{"formula": "CsBiSe₂", "sg": "R3m, no. 160", "xc": "PET-OMAD-S (machine-learned potential)", "average volume per atom [Å3/atom]": 33}
{"formula": "Ca₃GaO", "sg": "Pm-3m, no. 221", "xc": "LDA", "average volume per atom [Å3/atom]": 20}
{"formula": "CdZn₄Se₄Te", "sg": "R3m, no. 160", "xc": "Stillinger-Weber (force field)", "average volume per atom [Å3/atom]": 25}
{"formula": "NaSe (sodium diselenide)", "sg": "P6₃/mmc, no. 194", "xc": "PET-OMat-S (machine-learned potential)", "average volume per atom [Å3/atom]": 26}
{"formula": "MoPt₄", "sg": "I4/m, no. 87", "xc": "EAM (force field)", "average volume per atom [Å3/atom]": 15}
{"formula": "Nb₂TiNi", "sg": "P4mm, no. 99", "xc": "r²SCAN", "average volume per atom [Å3/atom]": 16}
{"formula": "ReNbB₂", "sg": "Amm2, no. 38", "xc": "AM05", "average volume per atom [Å3/atom]": 10}
{"formula": "Cd₆Te₅S", "sg": "I222, no. 23", "xc": "PET-OMat-S (machine-learned potential)", "average volume per atom [Å3/atom]": 31}